Computed values

HSE06 on r2SCAN+rVV10 geometries run on Sc in place of Ga paired with a vacancy of N at the 180° domain wall on (21-30) in wurtzite GaN, an IDB* with a kink every 2½ cells, whose step moves those kinks, charge +1, defect at (0.333, 0.667, 0) and (0.333, 0.667, -0.5) of the non-polar parent's cell, one defect per 87 Å² of wall (remark: not checked against measurements; uncorrected for its images' field, which can attract the wall) finished: barrier for the wall to step through the defect (easier direction) = 0.568 eV, barrier for the wall to step through the defect (harder direction) = 0.583 eV, highest overall climb for the wall to pass the defect (easier direction) = 1.561 eV, highest overall climb for the wall to pass the defect (harder direction) = 1.573 eV
r2SCAN+rVV10 run on substitutional Mg on the Zn site at the 180° domain wall lying in the (11-20) plane of wurtzite ZnO, armchair inversion domain wall, charge state q = 0, areal defect density 1/(116 Å²), flat-wall motion (remark: not checked against measurements) finished: barrier for the wall to step through the defect (easier direction) = 0.985 eV, barrier for the wall to step through the defect (harder direction) = 0.985 eV, highest overall climb for the wall to pass the defect (easier direction) = 0.989 eV, highest overall climb for the wall to pass the defect (harder direction) = 0.989 eV, barrier for the same area of wall without the defect = 0.975 eV
r2SCAN on r2SCAN+rVV10 geometries run on substitutional B on the Al site at the 180° domain wall lying in the (21-30) plane of wurtzite AlN, IDB* wall with kinks 2½ cells apart that move as it steps, under +4% biaxial strain transverse to the polar axis, one defect of charge 0 per 83 Å² of wall (remark: not checked against measurements) finished: barrier for the wall to step through the defect (easier direction) = 0.698 eV, barrier for the wall to step through the defect (harder direction) = 0.730 eV, highest overall climb for the wall to pass the defect (easier direction) = 0.935 eV, highest overall climb for the wall to pass the defect (harder direction) = 0.935 eV, barrier for the same area of wall without the defect = 0.678 eV
r2SCAN+rVV10 run on Zr in place of Hf at the head-to-tail 90° domain wall on (011) in polar orthorhombic (Pca21) Hf0.5Zr0.5O2, a twin that exchanges b and c, by the operation (a,c,b), cations ordered in planes that alternate along a, charge 0, defect at (0, 0, 0) of the non-polar parent's cell, one defect per 75 Å² of wall, wall moving with oxygen staying in its cation tetrahedron (remark: not checked against measurements) finished: barrier for the wall to step through the defect (easier direction) = 0.060 eV, barrier for the wall to step through the defect (harder direction) = 0.074 eV, highest overall climb for the wall to pass the defect (easier direction) = 0.077 eV, highest overall climb for the wall to pass the defect (harder direction) = 0.081 eV, barrier for the same area of wall without the defect = 0.067 eV
HSE06 on r2SCAN+rVV10 geometries run on Zr in place of Hf at the 180° domain wall on (010) in polar orthorhombic (Pca21) HfO2, with the tetragonal pattern reversed and the polar layers in register, which is locally Pbca, charge 0, defect at (0, 0, 0) of the non-polar parent's cell, one defect per 53 Å² of wall, wall moving with oxygen staying in its cation tetrahedron (remark: not checked against measurements) finished: barrier for the wall to step through the defect (easier direction) = 1.910 eV, barrier for the wall to step through the defect (harder direction) = 1.913 eV, highest overall climb for the wall to pass the defect (easier direction) = 1.934 eV, highest overall climb for the wall to pass the defect (harder direction) = 1.934 eV, barrier for the same area of wall without the defect = 1.934 eV
HSE06 on r2SCAN+rVV10 geometries run on Ta(Hf) substitutional point defect at the 180° domain wall with (010) wall plane in FE orthorhombic Pca2_1 HfO2, tetragonal order parameter of equal sign on both sides, polar layers in registry, charge q = +1, defect at (0, 0, 0) referred to the nonpolar parent cell, 53 Å² of wall per defect, wall moves by O shifting within its tetrahedral cation cage (remark: not checked against measurements; uncorrected for its images' field, which can attract the wall) finished: barrier for the wall to step through the defect (easier direction) = 0.405 eV, barrier for the wall to step through the defect (harder direction) = 0.450 eV, highest overall climb for the wall to pass the defect (easier direction) = 0.466 eV, highest overall climb for the wall to pass the defect (harder direction) = 0.466 eV
PBEsol on r2SCAN+rVV10 geometries run on Ga in place of Al at the 180° domain wall on (10-10) in wurtzite AlN, the zigzag inversion boundary IDB*, charge 0, one defect per 185 Å² of wall, wall moving held flat (remark: not checked against measurements) finished: barrier for the wall to step through the defect (easier direction) = 5.626 eV, barrier for the wall to step through the defect (harder direction) = 5.647 eV, highest overall climb for the wall to pass the defect (easier direction) = 5.687 eV, highest overall climb for the wall to pass the defect (harder direction) = 5.689 eV, barrier for the same area of wall without the defect = 5.594 eV
PBEsol on r2SCAN+rVV10 geometries run on N(O) substitutional point defect at the 180° domain wall with (110) wall plane in FE orthorhombic Pca2_1 HfO2, with the tetragonal pattern reversed and the polar layers in register, charge -1, defect at (0.25, 0.75, 0.25) of the non-polar parent's cell, 3-fold O site, one defect per 73 Å² of wall, wall moving with oxygen crossing the cation plane (remark: not checked against measurements; depends on the cell's width; uncorrected for its images' field, which can attract the wall) finished: barrier for the wall to step through the defect (easier direction) = 0.239 eV, barrier for the wall to step through the defect (harder direction) = 0.321 eV, highest overall climb for the wall to pass the defect (easier direction) = 0.337 eV, highest overall climb for the wall to pass the defect (harder direction) = 0.338 eV
PBEsol on r2SCAN+rVV10 geometries run on Nb-on-Ta substitutional defect at the 180° ferroelectric domain wall parallel to (11-20) in R3c LiTaO3, Y-wall, charge state 0, defect site (0, 0, 0) in rhombohedral coordinates of the non-polar reference structure, 81 Å² wall area per defect (remark: not checked against measurements) finished: barrier for the wall to step through the defect (easier direction) = 0.116 eV, barrier for the wall to step through the defect (harder direction) = 0.116 eV, highest overall climb for the wall to pass the defect (easier direction) = 0.139 eV, highest overall climb for the wall to pass the defect (harder direction) = 0.139 eV, barrier for the same area of wall without the defect = 0.105 eV
HSE06 on r2SCAN+rVV10 geometries run on Nb_Ti at the 180° (110) domain wall in tetragonal PbTiO3, a and b constrained to SrTiO3 substrate values, total defect charge q = +1, defect at x, y, z = (0.5, 0.5, 0.5) in the non-polar parent phase cell, one per 91 Å² of wall area (remark: not checked against measurements; uncorrected for its images' field, which can attract the wall; may not be converged with the cell's length) finished: barrier for the wall to step through the defect (easier direction) = 0.376 eV, barrier for the wall to step through the defect (harder direction) = 0.379 eV, highest overall climb for the wall to pass the defect (easier direction) = 0.502 eV, highest overall climb for the wall to pass the defect (harder direction) = 0.502 eV
PBEsol on r2SCAN+rVV10 geometries run on Ge in place of Al at the 180° domain wall on (10-10) in wurtzite AlN, the zigzag inversion boundary IDB*, charge +1, one defect per 185 Å² of wall, wall moving held flat (remark: not checked against measurements; uncorrected for its images' field, which can attract the wall) finished: barrier for the wall to step through the defect (easier direction) = 5.607 eV, barrier for the wall to step through the defect (harder direction) = 5.730 eV, highest overall climb for the wall to pass the defect (easier direction) = 5.713 eV, highest overall climb for the wall to pass the defect (harder direction) = 5.730 eV
LDA on r2SCAN+rVV10 geometries run on substitutional Lu on the Ga site at the 180° domain wall lying in the (21-30) plane of wurtzite GaN, IDB* with kinks 2.5 u.c. apart, migration step = shift of the existing kinks, q = 0, A_wall = 87 Å² per defect (remark: not checked against measurements) finished: barrier for the wall to step through the defect (easier direction) = 0.891 eV, barrier for the wall to step through the defect (harder direction) = 0.901 eV, highest overall climb for the wall to pass the defect (easier direction) = 1.259 eV, highest overall climb for the wall to pass the defect (harder direction) = 1.321 eV, barrier for the same area of wall without the defect = 1.146 eV
HSE06 on r2SCAN+rVV10 geometries run on substitutional Mn on the Al site at the 180° domain wall lying in the (10-10) plane of wurtzite AlN, zigzag IDB* wall, defect charge q = -1, A_wall = 93 Å² per defect, flat-wall switching path (remark: not checked against measurements; uncorrected for its images' field, which can attract the wall) finished: barrier for the wall to step through the defect (easier direction) = 3.037 eV, barrier for the wall to step through the defect (harder direction) = 3.267 eV, highest overall climb for the wall to pass the defect (easier direction) = 3.249 eV, highest overall climb for the wall to pass the defect (harder direction) = 3.267 eV
r2SCAN+rVV10 run on substitutional O on the N site at the 180° domain wall lying in the (10-10) plane of wurtzite AlN, zigzag IDB* wall, defect charge q = +1, A_wall = 93 Å² per defect, flat-wall switching path (remark: not checked against measurements; uncorrected for its images' field, which can attract the wall) finished: barrier for the wall to step through the defect (easier direction) = 2.913 eV, barrier for the wall to step through the defect (harder direction) = 3.127 eV, highest overall climb for the wall to pass the defect (easier direction) = 3.246 eV, highest overall climb for the wall to pass the defect (harder direction) = 3.281 eV
r2SCAN+rVV10 run on missing Ga atom at the 180° domain boundary on (10-10) in wurtzite-phase GaN, zigzag IDB* wall, defect charge q = -3, A_wall = 99 Å² per defect, flat-wall switching path (remark: not checked against measurements; uncorrected for its images' field, which can attract the wall) finished: barrier for the wall to step through the defect (easier direction) = 2.054 eV, barrier for the wall to step through the defect (harder direction) = 3.022 eV, highest overall climb for the wall to pass the defect (easier direction) = 4.133 eV, highest overall climb for the wall to pass the defect (harder direction) = 4.202 eV
LDA on r2SCAN+rVV10 geometries run on S(O) substitutional point defect at the 180° domain wall with (010) wall plane in FE orthorhombic Pca2_1 Hf0.5Zr0.5O2, with tetragonal displacements inverted across the wall and no slip of the polar layers, giving local Pbca order, alternating cation planes normal to c, charge state 0, 3-fold coordinated oxygen site at (0.25, 0.75, 0.25) in reduced coordinates of the nonpolar parent, 53 Å² of wall per defect, wall motion taking oxygen across the cation plane (remark: not checked against measurements) finished: barrier for the wall to step through the defect (easier direction) = 0.659 eV, barrier for the wall to step through the defect (harder direction) = 0.693 eV, highest overall climb for the wall to pass the defect (easier direction) = 0.825 eV, highest overall climb for the wall to pass the defect (harder direction) = 0.826 eV, barrier for the same area of wall without the defect = 0.766 eV
r2SCAN+rVV10 run on Be(Hf) substitutional point defect at the 180° domain wall with (010) wall plane in FE orthorhombic Pca2_1 Hf0.5Zr0.5O2, for a defect in the -2 charge state at (0, 0, 0) of the nonpolar parent cell, one per 53 Å² of wall, cation layers alternating along c, tetragonal distortion inverted, polar layers in registry, Pbca-like wall advancing as O moves through the cation plane (remark: not checked against measurements; uncorrected for its images' field, which can attract the wall) finished: barrier for the wall to step through the defect (easier direction) = 0.853 eV, barrier for the wall to step through the defect (harder direction) = 0.906 eV, highest overall climb for the wall to pass the defect (easier direction) = 0.896 eV, highest overall climb for the wall to pass the defect (harder direction) = 0.906 eV
r2SCAN+rVV10 run on missing O atom at the (010) 180° domain wall of ferroelectric orthorhombic ZrO2 (space group Pca2₁), tetragonal order retained and polar layers in registry across the DW, defect charge 0, site (0.25, 0.75, 0.25) of the nonpolar reference cell, O site coordination 3, 1 defect/54 Å² of DW, DW propagation by intra-tetrahedral O displacement (remark: not checked against measurements) finished: barrier for the wall to step through the defect (easier direction) = 0.012 eV, barrier for the wall to step through the defect (harder direction) = 0.131 eV, highest overall climb for the wall to pass the defect (easier direction) = 0.276 eV, highest overall climb for the wall to pass the defect (harder direction) = 0.276 eV, barrier for the same area of wall without the defect = 0.096 eV
r2SCAN+rVV10 run on Ta_Ti at the 180° (100) domain wall in tetragonal PbTiO3, under SrTiO3 epitaxial constraint on a and b, charge state +1, defect at (0.5, 0.5, 0.5) in paraelectric-cell coordinates, wall area per defect 65 Å², wall advancing as a flat plane (remark: not checked against measurements; uncorrected for its images' field, which can attract the wall) finished: barrier for the wall to step through the defect (easier direction) = 0.272 eV, barrier for the wall to step through the defect (harder direction) = 0.274 eV, highest overall climb for the wall to pass the defect (easier direction) = 0.361 eV, highest overall climb for the wall to pass the defect (harder direction) = 0.361 eV
HSE06 on r2SCAN+rVV10 geometries run on Na-on-Li substitutional defect at the 180° ferroelectric domain wall parallel to (11-20) in R3c LiNbO3, Y-wall, charge state 0, defect site (0.25, 0.25, 0.25) in rhombohedral coordinates of the non-polar reference structure, 82 Å² wall area per defect (remark: not checked against measurements) finished: barrier for the wall to step through the defect (easier direction) = 0.128 eV, barrier for the wall to step through the defect (harder direction) = 0.174 eV, highest overall climb for the wall to pass the defect (easier direction) = 0.247 eV, highest overall climb for the wall to pass the defect (harder direction) = 0.267 eV, barrier for the same area of wall without the defect = 0.219 eV
LDA on r2SCAN+rVV10 geometries run on substitutional H on the O site at the 180° domain wall lying in the (21-30) plane of wurtzite ZnO, IDB* with kinks 2.5 u.c. apart, migration step = shift of the existing kinks, q = +1, A_wall = 89 Å² per defect (remark: not checked against measurements; uncorrected for its images' field, which can attract the wall) finished: barrier for the wall to step through the defect (easier direction) = 0.264 eV, barrier for the wall to step through the defect (harder direction) = 0.265 eV, highest overall climb for the wall to pass the defect (easier direction) = 0.783 eV, highest overall climb for the wall to pass the defect (harder direction) = 0.791 eV
PBEsol on r2SCAN+rVV10 geometries run on paired Si_Al and C_N substituents at the 180° DW on (10-10) in wz-AlN, zigzag inversion domain wall IDB*, charge 0, defect on sites (0.333, 0.667, 0) and (0.333, 0.667, -0.5) of the non-polar prototype cell, one defect in every 93 Å² of wall plane, wall held planar throughout its motion (remark: not checked against measurements) finished: barrier for the wall to step through the defect (easier direction) = 2.190 eV, barrier for the wall to step through the defect (harder direction) = 3.169 eV, highest overall climb for the wall to pass the defect (easier direction) = 3.049 eV, highest overall climb for the wall to pass the defect (harder direction) = 3.687 eV, barrier for the same area of wall without the defect = 2.868 eV
r2SCAN on r2SCAN+rVV10 geometries run on Mg-on-Li substitutional defect at the 180° ferroelectric domain wall parallel to (11-20) in R3c LiNbO3, Y-wall, charge state +1, defect site (0.25, 0.25, 0.25) in rhombohedral coordinates of the non-polar reference structure, 82 Å² wall area per defect (remark: not checked against measurements; uncorrected for its images' field, which can attract the wall) finished: barrier for the wall to step through the defect (easier direction) = 0.478 eV, barrier for the wall to step through the defect (harder direction) = 0.530 eV, highest overall climb for the wall to pass the defect (easier direction) = 0.585 eV, highest overall climb for the wall to pass the defect (harder direction) = 0.588 eV
HSE06 on r2SCAN+rVV10 geometries run on Ta in place of Hf paired with N in place of O at the 180° domain wall on (010) in polar orthorhombic (Pca21) HfO2, with the tetragonal pattern reversed and the polar layers in register, which is locally Pbca, charge 0, defect at (0, 0, 0) and (0.25, -0.25, 0.25) of the non-polar parent's cell, 3-fold O site, one defect per 53 Å² of wall, wall moving with oxygen crossing the cation plane (remark: not checked against measurements) finished: barrier for the wall to step through the defect (easier direction) = 0.944 eV, barrier for the wall to step through the defect (harder direction) = 1.055 eV, highest overall climb for the wall to pass the defect (easier direction) = 1.022 eV, highest overall climb for the wall to pass the defect (harder direction) = 1.055 eV, barrier for the same area of wall without the defect = 0.930 eV